[DFT-PBEsol] MgCdZn6O8 (Cm): mass density = 5.557 g/cm³, average nearest-neighbor distance ⟨dNN⟩ = 1.977 angstrom, a-axis length = 10.54 angstrom, length of lattice vector b = 6.554 angstrom, lattice parameter c = 7.735 angstrom, conventional unit cell angle β = 132.7 deg
[DFT-PBEsol] A15 niobium-three-tin, V_Sn[0] defect, simulation box of 32 atoms: mean density of states in a window of roughly ±0.4 eV centred on EF = 1.182 states/eV per atom
[PBE+D3(BJ)] As2Se3 (diarsenic triselenide) (No. 14), 2D slab, 2L: ionization potential = 5.08 eV
[DFT-PBE] (001)-oriented NaCl-type lutetium(III) nitride surface, 14.1 Å thick layer: ionization potential = 3.28 eV